{"compound": "non-crystalline SiO₂ carrying 4.1 Si-CH₃ moieties per nm²", "system": "etch step (*O)3Si(CH3) + HF(g) + H2O(g) → (*O)3SiF + CH4(g) + H2O(g) (HF replacing CH3, with H2O as the proton's relay), at the Si that starts bonded to O at 1.61, O at 1.64, O at 1.66 and C at 1.84 Å, whose 1.84 Å bond breaks, 1.45 nm² cell", "method": "r2SCAN+rVV10", "remark": "one patch of a glass that a learned potential made; one site of one small amorphous model", "computed band gap of the thin slab before the reaction step, including surface states [eV]": 6.14, "computed electronic band gap of the thin slab in the transition structure, with surface states included [eV]": 5.85}
{"compound": "a free-standing (110) film of 4 cation layers cut from rutile (P42/mnm) SnO2", "system": "2×1 cell, with 2 HCl taken up on each face per 43 Å² cell", "method": "r2SCAN+rVV10", "remark": "not checked against measurements", "⟨q_Bader⟩ of cations in cation layer 1 (surface layer = 1, average of both faces) [e]": 2.55, "⟨q_Bader⟩ of cations in cation layer 2 (surface layer = 1, average of both faces) [e]": 2.60}